DFT results

| formula | symmetry | case | theory | cell volume per atom [Å³ per atom] |
|---|---|---|---|---|
| OsV6Si | Pm-3, cubic | - | r2SCAN | 13.1 |
| Zn2IrSr | Cmcm, orthorhombic | NM calculation | r2SCAN | 21.4 |